With r²SCAN+rVV10, we obtain for AuK2P [Cmcm, #63] (300 K) a lattice thermal conductivity (a) of 1.6 W/(m K), a lattice thermal conductivity (b) of 1.3 W/(m K) and a lattice thermal conductivity (c) of 1.4 W/(m K).